RPBE on rescaled rev-vdW-DF2 geometries gives Si-terminated hexagonal MoSi2(10-11) with one Mo atom 1.7 Å below the surface replaced by Pt (remark: the same calculation in rev-vdW-DF2 missed its lab check on pure metals) a substitution energy (Pt taken from solid Pt, Mo returned to solid Mo) of 0.38 eV and a segregation energy (from the like site 4.6 Å deep, negative if this site is favored) of -0.83 eV. rev-vdW-DF2 gives substitutional Sc on the Ta site 0.9 Å below the N-terminated ε-TaN(10-11) surface (remark: this method missed its lab check on pure metals) a substitution energy (Sc taken from solid Sc, Ta returned to solid Ta) of -1.08 eV and a segregation energy (from the like site 3.3 Å deep, negative if this site is favored) of -0.62 eV. RPBE on rescaled rev-vdW-DF2 geometries gives Ta in place of one Si atom 5.6 Å below the Si-terminated ZrSi2(021) surface (axes c < a < b, Ta relaxes off the site) (remark: the same calculation in rev-vdW-DF2 missed its lab check on pure metals) a substitution energy (Ta taken from solid Ta, Si returned to solid Si) of 1.85 eV. BEEF-vdW on rescaled rev-vdW-DF2 geometries gives Rh in place of one N atom in the top plane of the TiN(100) surface (Rh relaxes off the site) (remark: the same calculation in rev-vdW-DF2 missed its lab check on pure metals) a substitution energy (Rh taken from solid Rh, N returned to gaseous NH3 minus 3/2 H2) of 1.86 eV and a segregation energy (from the like site 4.3 Å deep, negative if this site is favored) of -4.02 eV. r²SCAN+rVV10 on rescaled rev-vdW-DF2 geometries predicts that the Si/Ti-terminated (131) surface of C54-structured TiSi2 containing one I-on-Si point defect at a depth of 0.5 Å (axes a < b < c, I relaxes off the site) (remark: the same calculation in rev-vdW-DF2 missed its lab check on pure metals; metastable, as the impurity lies lower away from the site) has a substitution energy (I taken from gaseous HI minus ½ H2, Si returned to solid Si) of -0.15 eV and a segregation energy (from the like site 4.6 Å deep, negative if this site is favored) of -2.51 eV. rev-vdW-DF2 gives Sc-doped Mo(100) (one substitutional dopant, site 3.0 Å below the surface) (remark: this method missed its lab check on pure metals) a substitution energy (Sc taken from solid Sc, Mo returned to solid Mo) of -0.25 eV and a segregation energy (from the like site 4.6 Å deep, negative if this site is favored) of -0.57 eV. RPBE on rescaled rev-vdW-DF2 geometries predicts that Mg-substituted Ru(10-11) (one host atom replaced in the top layer) (remark: the same calculation in rev-vdW-DF2 missed its lab check on pure metals) has a substitution energy (Mg taken from solid Mg, Ru returned to solid Ru) of -0.93 eV and a segregation energy (from the like site 4.4 Å deep, negative if this site is favored) of -1.51 eV. r²SCAN+rVV10 on rescaled rev-vdW-DF2 geometries predicts that substitutional Pd at a lattice site 0.7 Å below the stepped Rh(211) surface (remark: the same calculation in rev-vdW-DF2 missed its lab check on pure metals; the slab may have a lower magnetic state) has a substitution energy (Pd taken from solid Pd, Rh returned to solid Rh) of -0.09 eV and a segregation energy (from the like site 4.5 Å deep, negative if this site is favored) of -0.41 eV. r²SCAN+rVV10 on rescaled rev-vdW-DF2 geometries predicts that a single H-for-Si substitution 3.1 Å beneath the terminating Ni layer of δ-Ni2Si(100) (axes b < a < c, H sits at the side of the vacancy, whose formation is included) (remark: the same calculation in rev-vdW-DF2 missed its lab check on pure metals; the clean slab may be magnetic) has a substitution energy (H taken from gaseous ½ H2, Si returned to solid Si) of 2.42 eV. rev-vdW-DF2 gives substitutional Ge at the Si site 3.4 Å below the Si/Ti-terminated TiSi(210) surface (axes b < c < a) (remark: this method missed its lab check on pure metals) a substitution energy (Ge taken from solid Ge, Si returned to solid Si) of 0.40 eV and a segregation energy (from the like site 5.0 Å deep, negative if this site is favored) of 0.03 eV. r²SCAN+rVV10 on rescaled rev-vdW-DF2 geometries gives Zr in place of one Si atom in the top plane of the Si-terminated tetragonal WSi2(112) surface (remark: the same calculation in rev-vdW-DF2 missed its lab check on pure metals) a substitution energy (Zr taken from solid Zr, Si returned to solid Si) of -0.48 eV and a segregation energy (from the like site 4.4 Å deep, negative if this site is favored) of -1.98 eV. rev-vdW-DF2 predicts that an isolated Pd impurity on an outermost-layer site of the (100) surface of ferromagnetic Ni (remark: this method missed its lab check on pure metals) has a substitution energy (Pd taken from solid Pd, Ni returned to ferromagnetic solid Ni) of -0.31 eV and a segregation energy (from the like site 5.2 Å deep, negative if this site is favored) of -0.55 eV. rev-vdW-DF2 gives Nb in place of one Rh atom 3.3 Å below the Si-terminated MnP-type RhSi(011) surface (axes b < a < c) (remark: this method missed its lab check on pure metals) a substitution energy (Nb taken from solid Nb, Rh returned to solid Rh) of 1.66 eV.